Computed values

When the complex formed by a Nb atom occupying a Zr lattice site and a vacant O site (Nb_Zr–Va_O) in monoclinic zirconium oxide (charge 0, spin 1/2, on the O site with 4 Zr at a mean 2.21 Å, about C1 symmetry, nucleus: Zr with 7 O at 2.05 to 2.27 Å, 3.57 Å from the atom with the most spin) is calculated with DD-PBE0 on HSE06 geometries (remark: not checked against measurements), the quadrupole interaction constant eQV_zz/h for zirconium-91 is -22.5 MHz. We ran r²SCAN on the complex formed by a C-on-Si antisite defect and a N atom occupying a C lattice site (C_Si–N_C) in 4H-silicon carbide (in its lowest form at each charge) (remark: not checked against measurements) and found that its acceptor ionization energy (0/−) is 2.42 eV, its pressure dependence of the (0/-1) level above EV, d(ET − EV)/dP is 3 meV/GPa and its linear pressure coefficient of E_CBM − ε(0/-1) is 0 meV/GPa.